crystal & case & functional & remark & result \\
\hline
a-SiO$_{2}$ surface with OH coverage of 4.1 nm⁻² & etch step (*O)2Si(OH)2 + H2O(g) → (*O)Si(OH)3 + *OH (H2O breaking the Si-O back bond; once the site has reacted with 1 H2O), at the Si that starts bonded to O at 1.61, O at 1.63, O at 1.63 and O at 1.63 Å, whose 1.63 Å bond breaks, 1.45 nm² cell & r2SCAN+rVV10 & one patch of a glass that a learned potential made; one site of one small amorphous model; the surface is metastable, as it has a lower form & barrier ZPE correction (referenced to the adsorbed initial state) -0.06 eV; ZPE correction to the transition-state energy relative to the separated reactants 0.05 eV; change in zero-point energy upon adsorption, before reaction 0.11 eV; zero-point energy difference, product minus isolated reactants 0.07 eV \\
Si$_{0.5}$Ge$_{0.5}$(100)-(2×1), with one H on each dimer atom & etch step (*Ge)(*GeH)(*Si)SiH + HF(g) → (*Ge)(*GeH)(*Si)SiF + H2(g) (HF replacing H), at a site where one Si atom starts bonded to H at 1.49, Si at 2.36, Ge at 2.40, Ge at 2.45 Å, 1.22 nm² cell & r2SCAN+rVV10 & one random arrangement of the alloy & ZPE correction to E$_{a}$ (from the adsorbed state) -0.09 eV; zero-point energy correction to the transition-state energy, relative to the separated reactants -0.04 eV; ZPVE correction to the adsorption energy before reaction 0.04 eV; reaction ZPE change, ΔZPE_rxn (separated products minus separated reactants) -0.12 eV \\
dimerized Si(100)-(2×1) with one terminal Si-H bond per dimer atom & etch step H2O2(g) → H2O (near the surface, with no covalent bond to it) + O (on a further Si and its neighbour Si), with the surface's Si-Si parted (the first reaction of H2O2 near the Si-Si dimer bond of (*Si)2(*SiH)SiH; biaxially strained by +2%), 1.23 nm² cell & r2SCAN+rVV10 & - & barrier ZPE correction (referenced to the adsorbed initial state) -0.05 eV; ZPE correction to the transition-state energy relative to the separated reactants -0.02 eV; change in zero-point energy upon adsorption, before reaction 0.02 eV; zero-point energy difference, product minus isolated reactants 0.05 eV \\